Q: What does r2SCAN on HSE06 geometries give for the V(Ga)–V(N) center in GaN (charge +1, spin 1/2, about C1 symmetry, nucleus: Ga with 4 N at 1.93 to 1.96 Å, 1.93 Å from the atom with the most spin)?
A: The CQ(⁶⁹Ga) is 13.8 MHz and the ∫(ρ↑ − ρ↓) dV over the atom's Voronoi cell is -0.007 electrons.

Task: estimate the DD-PBE0 on HSE06 geometries result for the Fe(Ga)–H(i) center in monoclinic Ga2O3 (charge +1, spin 5/2, on the Ga site with 6 O at a mean 2.00 Å, about Cs symmetry, nucleus: Ga with 6 O at 1.93 to 2.08 Å, 3.06 Å from the atom with the most spin, mean of 2 alike).
Answer: CQ(⁶⁹Ga) 9.34 MHz and ∫(ρ↑ − ρ↓) dV over the atom's Voronoi cell 0.003 electrons

Task: estimate the DD-PBE0 on HSE06 geometries result for Si on Ga's site next to a vacancy of Ga in InGaZnO4 (space group P2/m) (Ga and Zn ordered in rows, charge -1, spin 1/2, about C1 symmetry, nucleus: Ga with 5 O at 1.85 to 2.20 Å, 1.89 Å from the atom with the most spin) (remark: this charge is never the stable one).
Answer: CQ(⁶⁹Ga) -14.4 MHz and ∫(ρ↑ − ρ↓) dV over the atom's Voronoi cell -0.010 electrons